N-transfer step from adsorbed CH2N to the W(110) surface, CH2N* → CH2* + N*
functional: optB88-vdW//rev-vdW-DF2
remark: not checked against measurements
reaction energy at infinite separation of the adsorbed species: -0.69 eV

Al3Ta in I4/mmm, V_Al defect, D0₂₂ phase
functional: r2SCAN + transition-state theory with r2SCAN vibrations
remark: this method missed its lab check on diffusion in compounds
log₁₀(D_d / cm² s⁻¹) of the defect itself at 300 °C, perpendicular to the c axis: -11.8

freestanding nanosheet of polar Pmn2_1-phase HfO2 with (101) faces and 8 cation layers, surfaces labeled by the direction of P in the as-cut film, nothing adsorbed, axes of the 3.4 × 5.1 × 3.8 Å cell
functional: PBEsol on r2SCAN+rVV10 geometries
remark: not checked against measurements
bulk energy of the parent phase with respect to monoclinic P21/c bulk: 115.1 meV per cation

thermal ALD of RuAl on Al-terminated RuAl(100) from Ru(EtCp)2, then Al(N(CH3)2)3, then H2, doses: 10 Pa for 2 s then 100 Pa for 10 s then 100 Pa for 10 s, with 5 s purges
functional: a mean-field microkinetic model on rev-vdW-DF2 (worse than guessing on published processes)
remark: this model missed its lab check; depends on steps whose barriers are unknown; the model has no sink for the precursor's carbon, so any that stays limits growth; no growth of RuAl, with solid AlN favoured; that may be false, as this functional puts deposition too far uphill
net Al loading per cycle at T = 200 °C: 0.14 atoms/nm²
net Ru loading per cycle at T = 200 °C: 0.00 atoms/nm²

amorphous In-Zn oxide (In:Zn = 1:3), O atom (of a hydroxyl; neighbours Zn at 1.96 Å (which has 4 O), Zn at 2.06 Å (4 O), In at 2.27 Å (6 O); H at 1.007 Å; 1.01 Å from the defect) at interstitial H (charge -1; as a hydroxyl; nearest metals In at 2.3 Å, Zn at 2.4 Å, Zn at 2.6 Å, In at 2.7 Å and Zn at 2.7 Å)
functional: HSE06 ΔSCF on r2SCAN geometries
remark: a learned potential made the glass; it may ionize in a larger cell; metals trap two of the electrons, and in HSE06 such forms are almost never as stable as charge +1; without the cell's charged background, about 0.2 eV higher per unit of positive charge
E_B(O 1s) − ⟨E_B(O 1s, defect-free film)⟩: 1.79 eV

dissociation step *COH → *OH + *C on the (111) facet of Cu
functional: RPBE//rev-vdW-DF2
activation energy from the adsorbed reactant: 2.30 eV

Si(100)-2×1 surface saturated with H–Si–Si–OH dimers, all oriented the same way within a row, surface O atom (bonded to Si, and to Hf of the adsorbate; 0.2 Å above the adsorbate-free surface's top heavy atom) beside reacted Hf(NEtMe)4 (turned into C12H33HfN4 (with H from the slab, on O)), θ = 0.42 nm⁻²
functional: HSE06 ΔSCF on r2SCAN+rVV10 geometries
remark: its lab check passed, but had no case like this; other products may be lower
O 1s XPS binding energy referred to the vacuum level of the surface before adsorption and calibrated to a single measured peak: 534.61 eV

gaseous tris(dimethylamido)indium (In(NMe2)3), In atom (bonded to 3 N), free molecule
functional: RPBE ΔSCF on r2SCAN+rVV10 geometries
remark: its lab check passed, but lacked some of these elements
In 3d5/2 chemical shift with respect to In bonded to 3 C in trimethylindium (TMI) vapor: -0.39 eV

electron-induced gas-phase heterolysis of H2NCH2CH2NH2 to NH2CH2CH2⁺ and NH2⁻ with rearrangement of the cation, parent molecule: ethylenediamine
functional: CCSD(T)//ωB97X-D3(BJ)
remark: not checked against measurements
thermochemical threshold E_th(0 K): 8.18 eV

Ru/o-Hf0.5Zr0.5O2/Ru stack in short circuit ((111)-oriented Pca2_1 film, (0001)-oriented metal), 6 cation planes thick, ordered alloy, hcp Ru strained to fit the film, abrupt single-domain model, polarization counted from cubic fluorite, polarized from bottom to top, with one added H atom just above cation plane 1 from the bottom (by its place in the cubic fluorite), one per 45 Å², neutral cell
functional: r2SCAN+rVV10
remark: not checked against measurements
formation energy of the added H (relative to H2 at 0 K, uncorrected): 0.58 eV
number of electrons donated by the defect to the bottom electrode's own atoms (Bader analysis): 0.25
defect-to-top-electrode electron transfer (Bader, electrode atoms only): 0.05
Bader charge of the added H: 0.61 e

InGaZnO4 in P2/m, Mg_Zn-O_i pair, Ga and Zn ordered in rows, charge +1, spin 1/2, about Cs symmetry, nucleus: In with 5 O at 2.07 to 2.20 Å, 2.59 Å from the atom with the most spin
functional: PBEsol on HSE06 geometries
remark: the isotropic part lacks core polarization
¹¹⁵In isotropic hyperfine constant: -6.62 MHz
¹¹⁵In anisotropic HF coupling A_aniso (A∥ = A_iso + 2A_aniso): -0.39 MHz

vacancy-compensated Zn-doped wurtzite Al0.75Sc0.25N (Zn on 6.25% of cation sites, vacancies on 2.08% of N sites), σ = 0, Al33Sc12Zn3N47 SQS (one configuration), homogeneous P reversal, wurtzite → h-BN-like → inverted wurtzite
functional: PBEsol
P_s along c (ΔP/2): 113.0 μC cm⁻²

the reaction Me-amd* → CH3CNCH3* + CH3N* on Ni/Si-terminated NiSi(111), Me-amd: N,N'-dimethylacetamidinate
functional: harmonic transition-state theory on optB88-vdW//rev-vdW-DF2
remark: the same calculation in rev-vdW-DF2 missed its lab check on barriers
log₁₀ of the forward rate constant k_f (s⁻¹) at 200 °C: 8.6
log₁₀ of the forward rate constant k_f (s⁻¹) at 300 °C: 9.4
log₁₀ of the forward rate constant k_f (s⁻¹) at 400 °C: 9.9
base-10 logarithm of the per-site reverse rate constant in s⁻¹ at 300 °C and unit coverages: 3.5

lone Ir adatom on W-terminated WC(0001) with nothing else adsorbed
functional: RPBE
remark: the same calculation in r2SCAN+rVV10 missed its lab check on barriers
lowest-barrier direction's hop activation energy: 0.779 eV

loss of I from Al(CH3CH(CH2)CH3)I* to form Al(CH3CH(CH2)CH3)* and I* on the mixed Al/Sc termination of Al3Sc(111)
functional: r2SCAN+rVV10//rev-vdW-DF2
remark: the same calculation in rev-vdW-DF2 missed its lab check
activation energy from the adsorbed reactant: 0.05 eV

bare, unpassivated (100) TiN, C atom (bonded to 3 H and C) of intact adsorbed EtI, θ = 0.86 nm⁻²
functional: PBEsol ΔSCF on r2SCAN+rVV10 geometries
remark: its lab check passed, but had no case like this
C 1s core-level binding energy relative to E_F (calibrated against one experimental peak): 286.11 eV

intact O2 molecule in the interstitial space of amorphous In–Ga–Zn oxide (In/Ga/Zn = 1/4/1), charge -2, as a peroxide ion, with O bonded to Ga at 1.99 Å, Zn at 2.13 Å, and O bonded to Ga at 2.04 Å, Zn at 2.19 Å, In at 2.35 Å
functional: r2SCAN
remark: a learned potential made the glass
r(O–O): 1.487 Å
largest harmonic vibrational wavenumber with only the defect atoms free to move: 840 cm⁻¹
avg. Bader charge per atom of that O: -0.70 e

Cu2O(100) with 5.6 bridging OH/nm² (model of native copper oxide), bis(acetylacetonato)dicarbonylruthenium adsorbed, in-plane cell area 1.43 nm², pressure of the gas 10 Pa
functional: transition-state theory on rev-vdW-DF2//r2SCAN+rVV10
remark: not checked against measurements
log10 of the equilibrium fractional coverage of the molecular (non-dissociated) precursor state at 250 °C, ignoring its reactions: -7.8

gaseous HfO(OH)⁻, singlet, anion of: hydroxooxohafnium
functional: ωB97X-D3(BJ)
zero-point energy: 0.399 eV

amorphous In-Ga-Zn oxide (In:Ga:Zn = 1:1:4), Zn atom (bonded to 5 O at 1.98 to 2.25 Å), defect-free, quenched sample 4
functional: r2SCAN with semicore states
remark: such values missed their lab check; a learned potential made the glass
zinc-67 quadrupolar coupling C_Q: 31.1 MHz

zinc-blende InP, Be_In defect, charge -1, defect conc. 1E20 cm-3, w/o free-carrier scattering
functional: r2SCAN + T-matrix and Boltzmann transport
remark: this method missed its lab check on dopants that give free carriers; the defect's scattering is probably a little low
mode-averaged phonon-defect scattering rate at 0.5 THz with only the interatomic force constants (IFCs) perturbed: 0.011 ns⁻¹
mode-averaged phonon-defect scattering rate at 1 THz with only the interatomic force constants (IFCs) perturbed: 0.33 ns⁻¹
mode-averaged phonon-defect scattering rate at 1.5 THz with only the interatomic force constants (IFCs) perturbed: 3.6 ns⁻¹
mode-averaged phonon-defect scattering rate at 2 THz with only the interatomic force constants (IFCs) perturbed: 29 ns⁻¹
mode-averaged phonon-defect scattering rate at 3 THz with only the interatomic force constants (IFCs) perturbed: 28 ns⁻¹

gas-phase DEA channel Zr(NH2)3 + e⁻ → Zr(NH2)2⁻ + NH2
functional: ωB97M-V//ωB97X-D3(BJ)
remark: not checked against measurements
thermochemical threshold E_th(0 K): 4.00 eV

dissociation of adsorbed CN into C and N adatoms on Rh(111) with 4.0 preadsorbed C atoms per nm², cell cross-section 1.01 nm^2
functional: r2SCAN+rVV10//rev-vdW-DF2
remark: the same calculation in rev-vdW-DF2 missed its lab check on clean surfaces' barriers; the layer rearranges into a higher form than its reference, and a lower one may exist; the slab's lower magnetic state isn't used
activation energy from the adsorbed reactant: 1.92 eV

Nb(110) whose terrace holds 0.8 Cl atoms per nm², etch step *NbCl2 + *Cl → NbCl3(g) (the Nb is an adatom, and takes Cl from the terrace), 1.23 nm^2 surface supercell
functional: r2SCAN+rVV10
remark: the saddle may be that of another motion
interatomic Nb-Cl distance in the activated complex (bond made by the reaction): 2.70 Å
length of the shortest of 3 scissile Nb-Cl bonds in the transition-state geometry: 2.59 Å
Nb–Cl separation at the saddle point (longest of 3 bonds broken in the reaction): 4.73 Å
lower bound on the magnitude of the transition-state imaginary frequency: 63 cm⁻¹